Calculated properties

According to transition-state theory on HSE06-D3(BJ)//r2SCAN+rVV10 with a ωB97M-V cluster correction, the etch step (*O)2SiF2 + Cl(g) → (*O)SiClF2 + *O• (Cl• breaking the Si-O back bond, from the Si side) on non-crystalline SiO<sub>2</sub> with 4.1 F atoms per square nanometre (initial bond lengths at one Si site: Si–F 1.56 and 1.58 Å, Si–O 1.60 and 1.61 Å, cell area 1.45 nm²) (remark: r2SCAN+rVV10 missed its lab check on barriers; a lower path may exist; one patch of a glass that a learned potential made; one site of one small amorphous model; semilocal DFT tends to lower or remove radicals' barriers; the surface is metastable, as it has a lower form; without the halogen atom's spin-orbit coupling) has a log10 of the rate of crossing the barrier in s⁻¹ (from the gas at 1 Torr, per free site, 25 °C) of -25.1, a log10 of the rate of crossing the barrier in s⁻¹ (from the gas at 1 Torr, per free site, 250 °C) of -12.4 and a log10 of the rate of crossing the barrier in s⁻¹ (from the gas at 1 Torr, per free site, 600 °C) of -5.6.